Calculated properties

crystal  case  functional  remark  binding energy of the Ir 4f7/2 photoemission line (zero at the Fermi level, calibrated using one measured line) [eV]  Ir 4f7/2 core-level shift with respect to the substrate line [eV]
bare Ir(111)  surface Ir atom (bonded to 9 Ir, and to Cl of the adsorbate; 0.1 Å above the adsorbate-free surface's top heavy atom; one of 2 alike) beside intact adsorbed HfCl4, coverage 0.98 per nm²  RPBE ΔSCF on r2SCAN+rVV10 geometries  its lab check passed, but had no case like this  60.57  -0.24